Calculated properties

Compound	System	Functional	Remark	Result
the gas-phase dissociation WCl5(NHMe) → WCl5 + NHMe	-	ωB97M-V//ωB97X-D3(BJ)	not checked against measurements	0 K bond dissociation energy 2.03 eV
gas-phase reaction Hdmpd → CH3C(CH3)CHCCH2 + CH3	Hdmpd: 2,4-dimethyl-1,3-pentadiene, dmpd: 2,4-dimethylpentadienyl	PBE0-D3(BJ)	-	ΔrH(298 K) 348.5 kJ/mol; ΔrS at 298 K, 1 bar 177 J/(mol K)
the gas-phase dissociation Se(SiH3)Cl⁻ → Se(SiH3)⁻ + Cl	-	ωB97M-V//ωB97X-D3(BJ)	not checked against measurements	ΔE_diss(0 K) 1.88 eV
the reaction CH3CH2OH* → CH3CHOH* + H* on Co(0001)	-	harmonic transition-state theory on RPBE//rev-vdW-DF2	-	log10(k1/s⁻¹), forward step, T = 200 °C 1.9; log10(k1/s⁻¹), forward step, T = 300 °C 3.7; log10(k1/s⁻¹), forward step, T = 400 °C 4.9; base-10 logarithm of the per-site reverse rate constant in s⁻¹ at 300 °C and unit coverages 8.1; log10 of the reactive sticking coefficient at 300 °C -13.6